Simulation summary

the V4W5 (010) surface [C2/m] (6.5 Å film) was studied in HSE03 (remark: doubtful: it includes the strain energy of another functional's geometry), where its surface energy σ equals 3.46 J m-2.